Q: What does PBE give for NaTcO3 (Pnma)?
A: The ρ_calc is 4.95 g/cc, the energy relative to the most stable decomposition products is -5 meV per atom, the cohesive energy (E_coh) is 5.08 eV/atom and the density of states at the Fermi level is 0.35 per eV per atom.

Q: What does r2SCAN+rVV10 give for HgTlSi7As (R3m)?
A: The ρ_calc is 4.81 g/cc, the energy relative to the most stable decomposition products is 93 meV per atom and the cohesive energy (E_coh) is 3.92 eV/atom.

Task: estimate the r2SCAN+rVV10 result for PbSnF8 (C2/c).
Answer: ρ_calc 6.25 g/cc, energy relative to the most stable decomposition products 42 meV per atom and cohesive energy (E_coh) 3.71 eV/atom

Q: What does r2SCAN give for Cs2PbCu4S4 (C2/m)?
A: The ρ_calc is 5.62 g/cc, the energy relative to the most stable decomposition products is 48 meV per atom and the cohesive energy (E_coh) is 3.53 eV/atom.

Task: estimate the r2SCAN+rVV10 result for Hf5Sn2Te2S10 (C2/m).
Answer: ρ_calc 6.00 g/cc, energy relative to the most stable decomposition products 83 meV per atom and cohesive energy (E_coh) 5.41 eV/atom

Experimentally, TiCl2 (P-3m1) has a density of 3.13 g/cm³ (298 K, printed as relative density).
Q: What does r2SCAN+rVV10 give for CdI2-type titanium(II) chloride (P-3m1)?
A: The ρ_calc is 3.03 g/cc, the energy relative to the most stable decomposition products is 20 meV per atom and the cohesive energy (E_coh) is 4.38 eV/atom.

Task: estimate the r2SCAN+U result for CdNi2O5 (P-1).
Answer: ρ_calc 5.97 g/cc and energy relative to the most stable decomposition products 52 meV per atom

Q: What does PBE give for SrY2Te4 (R-3m)?
A: The ρ_calc is 4.94 g/cc, the energy relative to the most stable decomposition products is 55 meV per atom and the cohesive energy (E_coh) is 4.29 eV/atom.

Task: estimate the r2SCAN result for NaAcO2 (C2/c).
Answer: ρ_calc 6.42 g/cc, energy relative to the most stable decomposition products 36 meV per atom and cohesive energy (E_coh) 5.33 eV/atom

Q: What does PBE give for ScNiAl (Cmcm)?
A: The ρ_calc is 4.62 g/cc, the energy relative to the most stable decomposition products is 20 meV per atom, the cohesive energy (E_coh) is 4.72 eV/atom and the density of states at the Fermi level is 0.61 per eV per atom.

Q: What does r2SCAN+U give for Mn2FeO5(OH) (P21)?
A: The ρ_calc is 4.95 g/cc and the energy relative to the most stable decomposition products is 50 meV per atom.

Task: estimate the PBE result for B7O9F3 (R3).
Answer: ρ_calc 1.07 g/cc, energy relative to the most stable decomposition products 6 meV per atom and cohesive energy (E_coh) 6.42 eV/atom

Task: estimate the r2SCAN result for LaGd2Au2In (P-3m1).
Answer: ρ_calc 10.27 g/cc, energy relative to the most stable decomposition products 52 meV per atom, cohesive energy (E_coh) 4.29 eV/atom and density of states at the Fermi level 0.46 per eV per atom

Task: estimate the r2SCAN+U result for MnAs2O7 (P21).
Answer: ρ_calc 4.00 g/cc and energy relative to the most stable decomposition products 10 meV per atom

Task: estimate the r2SCAN result for CeNi4Hg (F-43m).
Answer: ρ_calc 11.05 g/cc, energy relative to the most stable decomposition products 0 meV per atom, cohesive energy (E_coh) 4.14 eV/atom and density of states at the Fermi level 0.40 per eV per atom

In the lab, Li2SiO3 (Cmc21) shows a density of 2.52 g/cm³.
Task: estimate the PBE result for dilithium metasilicate (C2/m).
Answer: ρ_calc 3.21 g/cc, energy relative to the most stable decomposition products 95 meV per atom and cohesive energy (E_coh) 5.30 eV/atom

Task: estimate the r2SCAN result for GdHfTeI5 (P1).
Answer: ρ_calc 5.32 g/cc, energy relative to the most stable decomposition products 60 meV per atom and cohesive energy (E_coh) 3.63 eV/atom

Q: What does r2SCAN give for NiAu2Zn (P4/mmm)?
A: The ρ_calc is 14.67 g/cc, the energy relative to the most stable decomposition products is 21 meV per atom, the cohesive energy (E_coh) is 3.36 eV/atom and the density of states at the Fermi level is 0.26 per eV per atom.

In the lab, CrO(OH) (bracewellite, Pnma) shows a density of 4.286 g/cm³ (calculated from X-ray cell).
Q: What does r2SCAN give for alpha-chromium oxide hydroxide (R3m)?
A: The ρ_calc is 4.08 g/cc, the energy relative to the most stable decomposition products is 8 meV per atom and the cohesive energy (E_coh) is 4.80 eV/atom.

Task: estimate the r2SCAN+U result for Rb3NiO2(O2)2 (C2/c).
Answer: ρ_calc 3.40 g/cc and energy relative to the most stable decomposition products 33 meV per atom

Task: estimate the r2SCAN+U+rVV10 result for LiNiWCl6 (P2221).
Answer: ρ_calc 3.93 g/cc and energy relative to the most stable decomposition products 74 meV per atom

Q: What does r2SCAN give for Rb3ZnF5 (P4/mmm)?
A: The ρ_calc is 4.27 g/cc, the energy relative to the most stable decomposition products is 3 meV per atom and the cohesive energy (E_coh) is 3.76 eV/atom.

In the lab, PdAl (cubic, Pm-3m) shows a density of 7.812 g/cm³ (phase stable above 1128 K, X-ray).
Task: estimate the PBE result for B2 PdAl (Pm-3m) (spin polarisation off).
Answer: ρ_calc 7.61 g/cc, cohesive energy (E_coh) 4.44 eV/atom and density of states at the Fermi level 0.32 per eV per atom

Task: estimate the PBEsol result for ScPtCu (Cmcm).
Answer: ρ_calc 10.48 g/cc and density of states at the Fermi level 0.63 per eV per atom